1. BaGa2Se2Te2 (Cccm), V_Ba⁰, 42-atom simulation cell, with respect to the elemental phases: DFT-PBEsol E_f 6.14 eV
2. ZrNi5Al4 (110) surface (P4/mmm), 6.1 Å thick film: r2SCAN+rVV10 computed band gap Eg 0.00 eV
3. NaGaO2 (Pna21), (010) surface, 10.8 Å film: DFT (r2SCAN) ionization energy 6.01 eV
4. HfAgCuIn (110) surface (F-43m), 13.8 Å thick film: optB88-vdW (remark: doubtful: it includes the strain energy of another functional's geometry) surface formation energy 1.21 J/m2
5. chromium(V) fluoride (Pbcm), Cl_F (site 3 of 4), 1-in-20 replacement: r2SCAN+rVV10 (remark: doubtful) computed largest eigenvalue gap in the neighborhood of the Fermi level 0.510 eV
6. Mg3Rh2Zn4 (100) surface (C2/m), 8.3 Å thick film: DFT-PBEsol workfunction 3.87 eV
7. MgZr3 (11-20) surface (R-3m), 12.7 Å thick film: PET-MAD-S 1.6 (machine-learned potential) surface formation energy 1.55 J/m2
8. Ni2AgIn (P-3m1): PET-OMat-S (machine-learned potential) G_VRH 40.22 GPa, VRH-averaged elastic modulus E 107.0 GPa, elastic tensor component C11 174.8 GPa, elastic tensor component C12 87.80 GPa, elastic tensor component C13 60.99 GPa, elastic tensor component C33 176.1 GPa
9. Ta6VFe (I4/mmm), Ta_Fe⁰, 32-atom simulation cell, with respect to the elemental phases: DFT-PBEsol E_f 0.71 eV
10. CaCu3Ir4O12 (Im-3), Ni substituting for Cu, 1 in 6: hybrid DFT (HSE06) substitution energy -1.26 eV
11. Ca3Pt8In (Cm), Sc substituting for Ca (next to 4 Ca and 12 Pt), 1 in 9: DFT (r2SCAN) D(E) averaged from about 0.4 eV below to about 0.4 eV above EF 0.465 states/eV per atom
12. Ti6O (C2/m), P substituting for O, 1 in 4: DFT (r2SCAN) D(E) averaged from about 0.4 eV below to about 0.4 eV above EF 0.822 states/eV per atom
13. Ni3Si (Pm-3m), Al substituting for Ni, 1 in 24: OFR2 D(E) averaged from about 0.4 eV below to about 0.4 eV above EF 0.504 states/eV per atom
14. L10 CoNi (P4/mmm): PBEsol+SOC computed band gap Eg 0.00 eV
15. Ba2N2At (010) surface (C2/c), 6.6 Å thick film: rev-vdW-DF2 D(E) averaged from about 0.2 eV below to about 0.2 eV above EF 0.341 states/eV per atom
16. Cr2PdTe6 (P-31m): DFT (LDA) D(E) averaged from about 0.2 eV below to about 0.2 eV above EF 0.459 states/eV per atom, spin polarization near the Fermi level 34.20 %, maximum spin magnetic moment on a single atom 2.638 μ_B
17. PdAu7Ag4 (P-1), Ag_Au⁰ (site 4 of 4), simulation box of 24 atoms: WC D(E) averaged from about 0.4 eV below to about 0.4 eV above EF 0.272 states/eV per atom
18. Ru3Co3Ni2Al4 (P2/m): SevenNet-l3i5 (machine-learned potential) G_VRH 71.87 GPa, VRH-averaged elastic modulus E 192.7 GPa, isotropic Poisson ratio (VRH) 0.341, longitudinal wave speed cL in a polycrystal 6.130 km/s, polycrystalline shear wave velocity 3.014 km/s, Debye temperature ΘD from the average sound velocity 436.1 K
19. Sc3ZnGa2 (P4/mmm), neutral Ga-on-Zn antisite, 24-atom cell: hybrid DFT (HSE06) D(E) averaged from about 0.4 eV below to about 0.4 eV above EF 0.384 states/eV per atom
20. Nb3Fe7CoAl (P3m1), Co_Fe⁰ (next to 6 Fe), simulation box of 36 atoms: DFT (r2SCAN) (remark: not the ground state) D(E) averaged from about 0.4 eV below to about 0.4 eV above EF 0.810 states/eV per atom, spin polarization near the Fermi level 15.41 %, total magnetic moment per cell 49.42 μ_B, maximum spin magnetic moment on a single atom 2.572 μ_B
21. Co3NiCu2 (P-6m2): DFT-PBEsol bulk modulus K 212 GPa
22. Ta2MnCo (P4/mmm), neutral Ta vacancy, 32-atom cell: DFT (r2SCAN) D(E) averaged from about 0.4 eV below to about 0.4 eV above EF 0.444 states/eV per atom, spin polarization near the Fermi level 48.19 %, total magnetic moment per cell 11.13 μ_B, maximum spin magnetic moment on a single atom 1.577 μ_B
23. Pb5SSe2Te2 (I4mm): GAM (remark: doubtful: it includes the strain energy of another functional's geometry) E_form -0.32 eV per atom
24. RhNi4Al5 (101) surface (P4/mmm), 8.5 Å thick film: hybrid DFT (HSE06) D(E) averaged from about 0.2 eV below to about 0.2 eV above EF 0.267 states/eV per atom